DFT results

TaNbC in P3m1, [1-100] axis strained by +2%, remaining dimensions unchanged by PBEsol → mean distance to the closest neighbouring atom 2.183 Å, minimum distance from C to its nearest neighbors 2.182 Å, longest C–neighbour distance in the first coordination sphere 2.208 Å
Ga3SeS2 in C2/m by LDA → direction-averaged hole mass mh (harmonic mean) 0.280 m_0
Y5Ni2Bi in I4/mcm, -1.2% equibiaxial strain in (001) by PET-OMAD-S (machine-learned potential) → strain energy Es 0.723 meV per atom, mean biaxial stress (tension positive) -0.414 GPa
nitratine (NaNO3), +1.5% equibiaxial strain in (0001) by PBEsol → low-frequency dielectric constant 5.5 [experiment: unstrained NaNO3 (R-3c): static permittivity = 5.2 (293 K)]
cubic CaZrO3 in Pm-3m, at 1.5 gigapascals by r2SCAN → electron effective mass 0.52 m_0
wurtzite AlN in P63mc by r2SCAN → C33 387.1 GPa, C44 124.0 GPa [experiment: C33 = 388.5 GPa (single crystal, ultrasonic pulse-echo), C44 = 123 GPa (hexagonal, single crystal, extracted by fitting measured SAW data, surface acoustic wave velocities)]
ordered Ge0.2Si0.8 in C2/m by SCAN → calculated VBM–CBM gap 0.83 eV [experiment: Ge0.2Si0.8 (alloy, amorphous): optical gap = 1.62 eV (film, hydrogenated (a-Si1-xGex:H), glow discharge)]
CsBrF in I4/mmm, +0.75% equibiaxial strain in (001) by PBE → strain energy Es 0.410 meV per atom, mean biaxial stress (tension positive) 0.274 GPa